Calculations on tetragonal CoRu₃WSi₅ (P4mm) (+1.2% biaxial strain in the (001) plane) with DFT (PBEsol) yield an electronic density of states near the Fermi level (within about 0.2 eV) of 0.479 states/eV per atom, an energy difference ΔE with respect to the unstrained lattice of 4.919 meV/atom and an average of the two in-plane principal stresses (tension taken as positive) of 5.420 GPa. Calculations on CuTlSe2 (P-4m2) with MACE-MPA-0 (machine-learned potential) yield a lowest q = 0 optical phonon frequency ν_opt (minus sign if imaginary) of 35.76 cm⁻¹. Calculations on tetragonal FeCs₂BrF₆ (I4/mmm) (spins alternating (110) planes) with DFT (PBEsol) (remark: doubtful: the cells may differ in a second way, such as a distortion that only some of them made, so their differences needn't come from the stated change) yield a cell volume per atom of 19.8 Å³ per atom. With r²SCAN+rVV10, we obtain for trigonal HfSnS₃Te (P3m1) a formation energy from the elements of -1.05 eV per atom. Calculations on tetragonal AlLaBaO₄ (I4mm) with HSE06 hybrid DFT yield a cell volume per atom of 13.5 Å³ per atom. Calculations on tetragonal BiCeTe (P4/nmm) with r²SCAN+SOC (remark: doubtful: the cells may be in different spin or electronic states, so their differences needn't come from the stated change) yield an electronic density of states near the Fermi level (within about 0.2 eV) of 1.647 states/eV per atom, a largest local magnetic moment (spin contribution) of 0.864 μ_B and a maximum on-site orbital magnetic moment (absolute value) of 0.359 μ_B. Calculations on tetragonal AlIrO₄ (I4₁md) with MACE-MPA-0 (machine-learned potential) yield a formation energy from the elements of -1.80 eV per atom. Calculations on rhombohedral Zn₅Sn₂S₇ (R3m) with HISS yield a calculated minimum direct energy gap of 0.802 eV. Calculations on triclinic Ta₆S (P1̄) with DFT (PBEsol) yield a Debye temperature from elastic constants of 295.1 K. Calculations on orthorhombic Au₃Ni₅ (Cmmm) with EAM (force field) (remark: without LO-TO splitting) yield an ω_max(Γ) of 224 cm⁻¹. Calculations on orthorhombic Au₃Mo (Pmmn) with DFT (PBEsol) yield a magnetic moment per atom of 0.21 μ_B/atom. Calculations on monoclinic HgZn₃SSe₃ (Pm) with DFT (PBEsol) yield a calculated VBM–CBM gap of 0.49 eV.